DFT results

compound & symmetry & case & theory & remark & result \\
\hline
SiO$_2$ (silica) & - & film, in (110) orientation,, about 12 Å thick, with Se for the outermost O & GGA-PBEsol & - & mean distance to the nearest neighbour 1.815 Å; height between the outermost atoms 13.03 Å; distance from a replaced site to the nearest atom of the rest of the film 2.349 Å \\
rhombohedral RuCu & R$\bar{3}$m & (10$\bar{1}$0) slab, 6.0 Å film & GGA-PBEsol & - & mean distance to the nearest neighbour 2.517 Å; distance between the film's outermost nuclei 4.949 Å; shortest distance between two atoms 2.469 Å \\
hexagonal ZrWC$_2$ & P$\bar{6}$m2 & (11$\bar{2}$0) slab, 9.3 Å film & GGA-PBEsol & - & mean distance to the nearest neighbour 2.134 Å; distance between the film's outermost nuclei 7.966 Å; shortest distance between two atoms 2.023 Å \\
monoclinic Bi$_3$SbS$_2$Te$_4$ & Cm & (010) slab, 6.3 Å film & DFT-LDA & - & mean distance to the nearest neighbour 2.730 Å; distance between the film's outermost nuclei 6.942 Å; shortest distance between two atoms 2.359 Å \\
ThCl4 & I41/amd & (110) surface, 17.9 Å film & r²SCAN & - & mean distance to the nearest neighbour 2.705 Å; distance between the film's outermost nuclei 18.31 Å; shortest distance between two atoms 2.548 Å \\
rhombohedral CdCl$_2$ (cadmium chloride) & R$\bar{3}$m & two-dimensional crystal, 5 layers & r2SCAN+D3(BJ) & - & mean distance to the nearest neighbour 2.640 Å; height between the outermost atoms 26.33 Å; mean spacing of the layers 5.863 Å \\
gray antimony (Sb) & - & (11$\bar{2}$0) slab, 8.8 Å film & GGA-PBE & - & mean distance to the nearest neighbour 2.887 Å; distance between the film's outermost nuclei 6.344 Å; shortest distance between two atoms 2.866 Å \\
BaLa$_2$HfO$_6$ & - & film, in (001) orientation,, about 9 Å thick (on the ordered crystal's own axes), with Sc for the outermost La & GGA-PBEsol & - & mean distance to the nearest neighbour 2.113 Å; height between the outermost atoms 7.624 Å; distance from a replaced site to the nearest atom of the rest of the film 1.949 Å \\
Cd (cadmium) & - & film, in (111) orientation,, about 13 Å thick, with Sn for the outermost Cd & GGA-PBEsol & - & mean distance to the nearest neighbour 3.075 Å \\
trigonal CoPdNi & P3m1 & (11$\bar{2}$0) slab, 6.5 Å film & GGA-PBEsol & - & mean distance to the nearest neighbour 2.394 Å; distance between the film's outermost nuclei 5.402 Å; shortest distance between two atoms 2.313 Å \\
rock-salt magnesium oxide & - & (001) slab, 10.4 Å film & DFT-LDA & - & mean distance to the nearest neighbour 2.075 Å; distance between the film's outermost nuclei 8.373 Å; shortest distance between two atoms 2.067 Å \\
BaPI & Cc & (010) surface, 7.6 Å film & GGA-PBE & doubtful: the cells may differ in a second way, such as a distortion that only some of them made, so their differences needn't come from the stated change & mean distance to the nearest neighbour 2.830 Å; distance between the film's outermost nuclei 7.865 Å; shortest distance between two atoms 2.066 Å \\
hexagonal iron germanide & - & (10$\bar{1}$0) slab, 10.0 Å film & GGA-PBE & - & mean distance to the nearest neighbour 2.437 Å; distance between the film's outermost nuclei 8.688 Å; shortest distance between two atoms 2.379 Å \\
Zn$_2$Al$_3$ & - & film, in (010) orientation,, about 14 Å thick ({110} on the underlying cubic axes), with Ga for the outermost Al & GGA-PBEsol & - & mean distance to the nearest neighbour 2.783 Å; height between the outermost atoms 12.77 Å; distance from a replaced site to the nearest atom of the rest of the film 2.791 Å \\
Cd2SnO4 & Pbam & (010) surface, 14.9 Å film & GGA-PBEsol & - & mean distance to the nearest neighbour 2.112 Å; distance between the film's outermost nuclei 13.63 Å; shortest distance between two atoms 2.048 Å \\
tetragonal AuGaAl & P4mm & (110) slab, 10.8 Å film & GGA-PBEsol & - & mean distance to the nearest neighbour 2.576 Å; distance between the film's outermost nuclei 8.883 Å; shortest distance between two atoms 2.449 Å \\
orthorhombic NbMo & Cmmm & (100) slab, 4.8 Å film & GGA-PBE & - & mean distance to the nearest neighbour 2.671 Å; distance between the film's outermost nuclei 2.951 Å; shortest distance between two atoms 2.648 Å \\
2H-gallium antimonide & - & (10$\bar{1}$0) slab, 11.2 Å film & GGA-PBEsol & - & mean distance to the nearest neighbour 2.619 Å; distance between the film's outermost nuclei 9.294 Å; shortest distance between two atoms 2.573 Å \\
trigonal In$_3$P$_2$As & P3m1 & (11$\bar{2}$0) slab, 8.3 Å film & DFT-LDA & - & mean distance to the nearest neighbour 2.518 Å; distance between the film's outermost nuclei 7.004 Å; shortest distance between two atoms 2.492 Å \\
trigonal AuCu$_3$Sn$_4$ & P$\bar{3}$m1 & (10$\bar{1}$0) slab, 7.4 Å film & GGA-PBE & - & mean distance to the nearest neighbour 2.618 Å; distance between the film's outermost nuclei 5.849 Å; shortest distance between two atoms 2.522 Å \\
B2 FeRh & Pm-3m & (110) surface, 6.4 Å film & GGA-PBE & - & mean distance to the nearest neighbour 2.566 Å; distance between the film's outermost nuclei 4.324 Å; shortest distance between two atoms 2.524 Å \\
trigonal VGaSb & P3$_1$12 & (0001) slab, 9.3 Å film & GGA-PBEsol & - & mean distance to the nearest neighbour 2.649 Å; distance between the film's outermost nuclei 7.589 Å; shortest distance between two atoms 2.547 Å \\
Ir2AlSi2 & P-3m1 & (10-10) surface, 3.6 Å film & GGA-PBEsol & - & mean distance to the nearest neighbour 2.342 Å; distance between the film's outermost nuclei 2.273 Å; shortest distance between two atoms 2.305 Å \\
orthorhombic In$_3$PAsSb & Imm2 & (100) slab, 6.6 Å film & GGA-PBE & - & mean distance to the nearest neighbour 2.666 Å; distance between the film's outermost nuclei 5.248 Å; shortest distance between two atoms 2.588 Å \\